DFT results

According to TASK, a regular Si-Si bond with added NH near the interface of SiO2 on Si(001) (0.2 Å into the amorphous SiO2 from interface 2) (remark: one site in one model; shallow levels aren't counted; a lower structure may be missing) has a stable charge state throughout the Si band gap of 0.00 e.
At the TASK level, V_O near an interface of HfO2/SiO2/Si(110) (0.3 Å into amorphous SiO2 from interface 2 = first SiO2/HfO2 boundary, 1 Hf + 1 Si coordinated site) (remark: one site in one model; shallow levels aren't counted; includes a wider rearrangement of the stack) shows a stable charge state throughout the Si band gap of 2 e.